WNiEuSrO₆ in F4̄3m; r2SCAN+U; magnetization M: 0.00 Bohr magnetons per atom
Ga₂NiCo in Cmcm; DFT-r2SCAN; E_f: -0.28 eV atom⁻¹
Ba5SiSb2 in Pnma; DFT-HSE06; computed minimum direct band gap: 0.95 eV; computed band gap with SOC: 0.92 eV; computed lowest direct bandgap including spin-orbit interaction: 0.95 eV
Ca2MnTaO6 in P21/m; r2SCAN+U; shear modulus of elasticity: 85.4 GPa; Young's modulus (Y): 217 GPa; Poisson ratio (ν): 0.27; density: 5.80 g/cc; bulk modulus −V(∂P/∂V): 156 GPa; universal anisotropy index A^U: 0.30; vs measured: CaMn0.5Ta0.5O3 (alloy, orthorhombic perovskite, Pnma): density = 5.811 g/cm³ (X-ray density)
TiFeCoZn in P-4m2; DFT-r2SCAN; magnetic polarization J: 0.050 T; spin polarisation at the Fermi level: 10 %
C₁₂H₈Cl₆O₂ in P1̄; r2SCAN+rVV10; number of electrons in occupied 3p states per Cl atom: 5.0; chlorine 3p band centre (filled states only, valence band top at zero): -3.02 eV
Ni₂MgCl₆ in C2/m; r2SCAN+U+rVV10; in-plane electron mass: 4.8 mₑ; electron DOS effective mass: 16 mₑ; effective conduction band density of states (300 K): 1.7e+21 cm^-3; energy separation to the next conduction band of the same spin: 0.00 eV; mh*: 1.9 mₑ; in-plane hole effective mass m*h,∥: 1.2 mₑ
Zr₂O in P312; DFT-r2SCAN; shear modulus of elasticity: 83.5 GPa; Young's modulus (Y): 214 GPa; Poisson ratio (ν): 0.28; density: 6.86 g/cc; bulk modulus −V(∂P/∂V): 164 GPa; universal anisotropy index A^U: 0.31
CuNd₂RbS₄ in Cmcm; DFT-r2SCAN; hole effective mass along [100]: 0.90 mₑ; mh* along c: 2.9 mₑ; hole effective mass along the b axis: 8.5 mₑ
Cs2Ag2PuSe4 in C2/m; r2SCAN+rVV10; magnetization M: 0.00 Bohr magnetons per atom
C₁₀H₈Ag₃ClN₂O₄S₂ in C2/c; r2SCAN+rVV10; electron effective mass along the b axis: 2.5 mₑ; electron m* at 8° relative to the c axis: 3.0 mₑ; electron effective mass m* along a direction tilted 8° from the reciprocal axis a*: 12 mₑ
Ta₂FeS₄ in P3̄m1; r2SCAN+rVV10; plasma frequency ωp: 2.47 eV; RMS Fermi velocity: 3.63 ×10⁵ m/s; ρλ: 30.3 ×10⁻¹⁶ Ω m²; minimum plasma frequency: 0.28 eV; largest intraband plasma frequency: 3.02 eV; ρ × λ (best axis): 20.3 ×10⁻¹⁶ Ω m²
SrNa₂Cl₄ in Cmcm; r2SCAN+rVV10; me*: 0.73 mₑ
InAuMgLa in F4̄3m; DFT-r2SCAN; La 5d partial density of states at the Fermi level per eV per La atom: 0.50; La 4f partial density of states at the Fermi level per eV per La atom: 0.099; Au 5d partial density of states at the Fermi level per eV per Au atom: 0.076; In 5s partial density of states at the Fermi level per eV per In atom: 0.027; In 5p partial density of states at the Fermi level per eV per In atom: 0.51
SnInLaCa in Pmmm; DFT-r2SCAN; number of electrons in occupied 5p states per In atom: 2.2; occupied In 5p band center relative to the Fermi level: -1.74 eV; number of electrons in occupied 5s states per Sn atom: 1.5; occupied Sn 5s band center relative to the Fermi level: -7.21 eV; number of electrons in occupied 5p states per Sn atom: 3.1; occupied Sn 5p band center relative to the Fermi level: -1.93 eV
Sn2SbSe6 in C2/m; r2SCAN+rVV10; free-carrier plasma energy without interband screening: 2.09 eV; minimum Drude plasma frequency over polarization directions: 1.06 eV; position of the lowest plasmon resonance: 0.76 eV; interband transition threshold: 0.92 eV; spectral width of the transmission window above the plasmon: 0.16 eV; fraction of incident sunlight absorbed by an opaque specimen: 69 %
Ac2CoSnO6 in C2/m; r2SCAN+U; TCW: -46 K
ordered Ba₀.₅Sr₀.₅Sn₃ in P6̄m2; DFT-r2SCAN; volume-specific absorption cross-section σ_abs/V of a small sphere in H₂O (400–700 nm): 11 μm²/μm³; volume-specific absorption cross-section σ_abs/V of a small sphere in H₂O (700–1350 nm): 3.6 μm²/μm³
Zn₄AuSc in P6/mmm; DFT-r2SCAN; zz component of the Sc electric-field-gradient tensor in its principal axis system: -3.17 ×10²¹ V/m²; quadrupole asymmetry parameter for scandium: 0.00; Sc NQCC (absolute value): 16.9 MHz; frequency of the uppermost Sc NQR line: 3.62 MHz; zz component of the Zn electric-field-gradient tensor in its principal axis system: 4.39 ×10²¹ V/m²; quadrupole asymmetry parameter for zinc: 0.00
Ti₃PdS₆ in P3̄1c; DFT-r2SCAN; average interband dielectric loss factor ε″ over the 800–2500 nm band: 21
Rh₄RuFe in Pmmm; DFT-r2SCAN; largest sphere-integrated spin magnetic moment: 3.22 Bohr magnetons
Zr2CuAs in Amm2; DFT-r2SCAN; number of electrons in occupied 4d states per Zr atom: 3.2; occupied Zr 4d band center relative to the Fermi level: -2.02 eV; number of electrons in occupied 3d states per Cu atom: 9.6; occupied Cu 3d band center relative to the Fermi level: -3.61 eV; number of electrons in occupied 4s states per As atom: 1.5; occupied As 4s band center relative to the Fermi level: -12.20 eV
ordered Hf₀.₅Ti₁.₅CAs in P3m1; DFT-r2SCAN; mean atomic volume: 13.9 A^3/atom
ordered Ta₀.₅Nb₁.₅P₃O₁₂ in R3; r2SCAN shifted to the HSE06 gap; computed absorption onset energy minus bandgap: 0.01 eV; direct optical absorption onset E_onset at 10 μm⁻¹: 0.79 eV; α_direct at λ = 589 nm: 0.16 per μm; ideal PCE at 0.5 μm absorber thickness (direct transitions only): 18.1 %
CuSrBaSi₃ in Fmmm; DFT-r2SCAN; Im ε_inter at ħω = 3 eV: 14; Im ε_inter at ħω = 5 eV: 7.3
AlPt₁₂Fe₃ in P4/mmm; DFT-r2SCAN; minimum iron–platinum bond distance d_min: 2.74 Å; minimum platinum–aluminum bond distance d_min: 2.74 Å; Pt–Pt nearest-neighbor distance: 2.74 Å
CeAg₂Rb₃Cl₉ in P3̄m1; r2SCAN with spin–orbit coupling; spin splitting ΔEVB: 0.00 meV; spin-splitting parameter α of the valence band: 0.00 eV Å; conduction-electron spin splitting: 0.00 meV; linear spin-splitting coefficient of the conduction band: 0.00 eV Å
In₄Mg₃ in Cmmm; DFT-r2SCAN; number of electrons in occupied 5s states per In atom: 1.4; occupied In 5s band center relative to the Fermi level: -5.36 eV; number of electrons in occupied 5p states per In atom: 2.5; occupied In 5p band center relative to the Fermi level: -3.06 eV
IrCoHfSc in F4̄3m; DFT-r2SCAN; d ln M/d ln V: 1.19; bulk modulus −V(∂P/∂V): 165 GPa
Al₃PdNi₂Hf₃ in P6̄2m; DFT-r2SCAN; zz component of the Hf electric-field-gradient tensor in its principal axis system: 10.5 ×10²¹ V/m²; quadrupole asymmetry parameter for hafnium: 0.48; Hf NQCC (absolute value): 858 MHz; frequency of the uppermost Hf NQR line: 179 MHz; zz component of the Ni electric-field-gradient tensor in its principal axis system: 4.37 ×10²¹ V/m²; quadrupole asymmetry parameter for nickel: 0.00
C₁₄H₁₄O₂S₂ in C2/c; r2SCAN+rVV10; computed band-gap energy: 3.20 eV
Ac₅O₁₀Te₂I₃ in C2/m; DFT-r2SCAN; number of electrons in occupied 6d states per Ac atom: 1.1; actinium 6d band centre (filled states only, valence band top at zero): -2.46 eV; number of electrons in occupied 5f states per Ac atom: 0.4; actinium 5f band centre (filled states only, valence band top at zero): -1.95 eV; number of electrons in occupied 5s states per Te atom: 1.3; tellurium 5s band centre (filled states only, valence band top at zero): -8.86 eV